compound, space group, system, method, result
monoclinic CsC2N5, No. 15, "Ge incorporated on the C sublattice (3-fold site), with 25% germanium", N12, calculated largest energy gap near the Fermi level 2.565 eV; calculated occupied-unoccupied gap 2.565 eV
orthorhombic La3Ni2Si3(010) slab, No. 63, 10.9 Å thin film, r2SCAN+rVV10, work function 3.1 eV